At the TASK on r²SCAN geometries level, hexagonal ZnO (P63mc) in which La substitutes for 1.39% of the Zn (dopant concentration 5.9×10²⁰ cm⁻³) (neutral dopants arranged periodically, fixed undoped r2SCAN cell, without spin-orbit interaction) (remark: the same calculation in HSE06 missed its lab check) shows a rigid-band optical mass m*_opt along c of the undoped crystal at matched electron density of 0.386 mₑ and an in-plane (⊥ c) electron optical mass for the rigid-band host at equal carrier concentration of 0.404 mₑ.
At the TASK on r²SCAN geometries level, BAs:Mg (F-43m, [Mg] = 1.1×10²¹ cm⁻³, 3.12% of the B sublattice) (neutral dopants arranged periodically, fixed undoped r2SCAN cell, without spin-orbit interaction) (remark: not checked against measurements) shows a shift of the lowest VBM sublevel (doped − undoped) of -1.081 eV, a spectral weight of the lowest VBM-derived level of 14 %, a ΔE on doping of the 2nd-lowest split VBM level of 0.243 eV and a Bloch spectral weight of the second level of the split VBM in order of increasing energy of 83 %.
At the HSE06 level, substitutional N adjacent to substitutional Sn in diamond-cubic germanium [#227] (μ_tot(q = +1) = 0 μB, μ_tot(q = 0) = 1 μB) (remark: from an extrapolated curve; such barriers missed their lab check, and real ones can be far lower) shows a classical e⁻ capture barrier (CCD curve crossing, q_initial = +1) of 1.78 eV.
At the CCSD(T)//ωB97X-D3(BJ) level, the gas-phase dissociation YCl3(NCMe) → YCl2(NCMe) + Cl (NCMe: acetonitrile) (remark: not checked against measurements) shows a ΔE_diss(0 K) of 5.27 eV.
According to RPBE ΔSCF on r²SCAN+rVV10 geometries, an F atom (in F5W; bonded to W; F-W 1.86 Å; one of 4 alike) of the adsorbed product of the step WF6 → WF5* + F* on pristine Pt(111) (θ = 0.94 nm⁻²) (remark: not checked against measurements; the program warned about the relaxation's electronic state; the product may have lower forms) has a F 1s BE shift (after adding the work function of the surface without adsorbates, reference: F attached to W in WF6 vapor) of -3.60 eV.
At the r2SCAN level, La2O3 [P-3m1] (A-type structure, in tension along [2-1-10], other stresses relaxed) shows a d(La–O) of the most stretched bond at tensile strain ε = 0% of 2.726 Å, a d(La–O) of the most stretched bond at tensile strain ε = 1% of 2.748 Å, a d(La–O) of the most stretched bond at tensile strain ε = 2.5% of 2.782 Å and a d(La–O) of the most stretched bond at tensile strain ε = 5% of 2.838 Å.
According to r2SCAN, an O atom (bonded to 1 In and 3 Zn; 2.88 Å from the defect) at an O vacancy (charge 0; the missing O was bonded to 2 In and 2 Zn; nearest metals Zn at 1.8 Å, In at 2.2 Å, In at 2.2 Å, Zn at 2.4 Å and Zn at 3.1 Å) in amorphous indium zinc oxide with an atomic In:Zn ratio of 1:3 (remark: not checked against measurements; a learned potential made the glass; it may ionize in a larger cell; with the core hole its sign may differ) has an initial-state O 1s core-level binding energy shift relative to the O average in the defect-free film of 0.61 eV and an initial-state ΔBE(O 1s) vs. the same atom without the defect of 0.10 eV.
According to PBEsol ΔSCF on r²SCAN+rVV10 geometries, an O atom (in CO; bonded to C; O-C 1.15 Å) of reacted Cr(CO)6 (split into C4CrO4 (on Rh) and 2 × CO (on Rh)) on pristine Rh(111) (θ = 1.01 nm⁻²) (remark: not checked against measurements; other products may be lower) has an O 1s BE shift (after adding the work function of the surface without adsorbates, reference: O attached to C in Cr(CO)6 vapor) of -2.58 eV.
At the DD-PBE0 on HSE06 geometries level, Lu on Hf's site next to Nb on Hf's site in monoclinic HfO2 [P21/c] (charge -1, spin 1/2, about C1 symmetry, nucleus: Hf with 7 O at 2.04 to 2.24 Å, 3.41 Å from the atom with the most spin) (remark: hardly checked against measurements for such a metal; the isotropic part lacks core polarization) shows an isotropic hyperfine coupling constant of ¹⁷⁷Hf of 18.6 MHz and a dipolar ¹⁷⁷Hf hyperfine coupling constant T (A∥ = a_iso + 2T) of 0.40 MHz.
At the DD-PBE0 on HSE06 geometries level, a C substitutional on O adjacent to a Mg substitutional on Zr in baddeleyite (zirconium oxide) (charge 0, spin 1, on the O site with 3 Zr at a mean 2.09 Å, about C1 symmetry, nucleus: O with 3 Zr at 2.03 to 2.13 Å, 2.76 Å from the atom with the most spin) shows an a_iso(¹⁷O) of -7.08 MHz, an anisotropic ¹⁷O hyperfine coupling constant b (A∥ = a + 2b) of -2.71 MHz and a site spin magnetisation (Voronoi-cell integration) of 0.038 electrons.
At the PBEsol on rescaled r²SCAN geometries level, a free-standing (001) slab, 2.95 nm thick, of niobium monoarsenide [#109] (20 atomic planes, different top and bottom terminations (top: Nb), ordered array of 8.3 O adatoms per nm² on the upper surface) (remark: this method missed its lab check on elements' work functions) shows a WF (avg. of top and bottom faces) of 5.16 eV.
At the HSE06 level, a N interstitial in 3C-carborundum [#216] (μ_tot(q = 0) = 1 μB, μ_tot(q = -1) = 0 μB) shows an acceptor ionization energy (0/1−) of 2.18 eV and a (0/1−) level's depth below the conduction band minimum of 0.05 eV.